Calculations on Ru(EtCp)2 adsorbed on fluorinated monoclinic HfO2(-111), with 18.3 F per nm² (coverage 0.76 per nm², intact) with r²SCAN+rVV10 (remark: the surface is metastable, as it has a lower form; a bond of the surface opens) yield a shortest nonbonded distance from adsorbate C to surface Hf of 3.52 Å, a largest change in C-C bond length on adsorption of 0.013 Å and a largest change in Ru-C bond length on adsorption of -0.013 Å.